DFT results

At the r2SCAN+U level, triclinic cobalt manganese vanadium oxide (CoMnV4O12) (P1) shows a mean on site force constant (Co) of 143 N/m, a mean on site force constant (Mn) of 137 N/m, a mean on site force constant (V) of 748 N/m and a mean on site force constant (O) of 247 N/m.
According to r2SCAN, tetragonal CuGa3As2Se2 (P-4m2) has a mean on site force constant (Cu) of 65 N/m, a mean on site force constant (Ga) of 149 N/m, a mean on site force constant (As) of 186 N/m and a mean on site force constant (Se) of 139 N/m.
According to r2SCAN, Ca2SnO2S2 (C2/m) has a mean on site force constant (Ca) of 110 N/m, a mean on site force constant (Sn) of 290 N/m, a mean on site force constant (O) of 186 N/m and a mean on site force constant (S) of 91 N/m.
According to r2SCAN+rVV10, orthorhombic GeF2 (P2_12_12_1) has a mean on site force constant (Ge) of 197 N/m and a mean on site force constant (F) of 90 N/m.
At the r2SCAN+rVV10 level, orthorhombic lanthanum silver gallium selenide (La2AgGaSe5) (Cmc2_1) shows a mean on site force constant (Ag) of 36 N/m, a mean on site force constant (La) of 99 N/m, a mean on site force constant (Ga) of 140 N/m and a mean on site force constant (Se) of 99 N/m.
At the r2SCAN level, scheelite-type ScVO4 (I41/a) shows a mean on site force constant (Sc) of 171 N/m, a mean on site force constant (V) of 670 N/m and a mean on site force constant (O) of 236 N/m.
According to r2SCAN+U, orthorhombic zinc iron aluminum oxide (ZnFeAlO4) (Imma) has a mean on site force constant (Zn) of 173 N/m, a mean on site force constant (Fe) of 287 N/m, a mean on site force constant (Al) of 291 N/m and a mean on site force constant (O) of 237 N/m.
At the r2SCAN level, CaCTeO5 (Pbca) shows a mean on site force constant (Ca) of 111 N/m, a mean on site force constant (C) of 880 N/m, a mean on site force constant (Te) of 437 N/m and a mean on site force constant (O) of 320 N/m.
At the r2SCAN+rVV10 level, trigonal RhSF (P3m1) shows a mean on site force constant (Rh) of 335 N/m, a mean on site force constant (S) of 254 N/m and a mean on site force constant (F) of 83 N/m.
At the r2SCAN level, orthorhombic magnesium chromium oxide (MgCrO4) (Cmcm) shows a mean on site force constant (Mg) of 139 N/m, a mean on site force constant (Cr) of 1018 N/m and a mean on site force constant (O) of 285 N/m.
According to r2SCAN, tetragonal strontium silver fluoride (SrAg2F8) (I422) has a mean on site force constant (Ag) of 493 N/m, a mean on site force constant (Sr) of 115 N/m and a mean on site force constant (F) of 127 N/m.
At the r2SCAN level, Ti2(PO4)3 (R-3c) shows a mean on site force constant (Ti) of 221 N/m, a mean on site force constant (P) of 821 N/m and a mean on site force constant (O) of 326 N/m.
At the r2SCAN level, cubic nickel cobalt sulfide (NiCo4S8) (F-43m) shows a mean on site force constant (Ni) of 175 N/m, a mean on site force constant (Co) of 175 N/m and a mean on site force constant (S) of 156 N/m.
At the r2SCAN+rVV10 level, monoclinic LiB2N2H11 (P2_1/c) shows a mean on site force constant (Li) of 55 N/m, a mean on site force constant (B) of 507 N/m, a mean on site force constant (N) of 804 N/m and a mean on site force constant (H) of 200 N/m.
At the r2SCAN level, orthorhombic Rb2BiMoO4(PO4) (Ibca) shows a mean on site force constant (Rb) of 35 N/m, a mean on site force constant (Bi) of 168 N/m, a mean on site force constant (Mo) of 966 N/m, a mean on site force constant (P) of 970 N/m and a mean on site force constant (O) of 271 N/m.
At the r2SCAN level, γ0-Li2MgSiO4 shows a mean on site force constant (Li) of 78 N/m, a mean on site force constant (Mg) of 229 N/m, a mean on site force constant (Si) of 744 N/m and a mean on site force constant (O) of 294 N/m.